Calculated properties

1. trigonal Ba₆NiCu (P-31c): HSE06 hybrid DFT lowest zone-center optical phonon frequency (negative if imaginary) 24.91 1/cm
2. orthorhombic NbIrCo₂ (Amm2), -1% uniaxial strain along [010]: SevenNet-0 (machine-learned potential) V/N 13.2 Å3/atom
3. tetragonal Nb₂MoCu (P4/mmm): PET-OMat-S (machine-learned potential) shear modulus (VRH average) 63.90 GPa, E_Hill 171.5 GPa, c11 285.5 GPa, c12 140.1 GPa, c13 130.6 GPa, c33 254.7 GPa
4. YPt3B2 (P6/mmm): r2SCAN meta-GGA N(E) within ~0.2 eV of E_F 0.558 states/eV per atom
5. tetragonal RbKCdO₂ (I4mm), -3% biaxial strain in the (001) plane: HSE06 hybrid DFT unit-cell parameter a 3.926 Å, unit cell dimension c 14.68 Å, theoretical density 3.950 g/cm³, average nearest-neighbor distance 2.307 Å, minimum first-shell coordination distance d_min of O 1.967 Å, longest center-to-vertex distance in the O coordination polyhedron 1.971 Å
6. trigonal FeNiSe (P-3m1): SOGGA (remark: doubtful: it includes the strain energy of another functional's geometry) ΔH_f -0.09 eV atom⁻¹
7. Fe2As2O7 (P21/c), on the lattice of Fe2P2O7: DFT-LDA net magnetic moment μ 0.73 μB/atom
8. HfCr4Ga3 (P4/mmm): r2SCAN meta-GGA net magnetic moment μ 1.33 μB/atom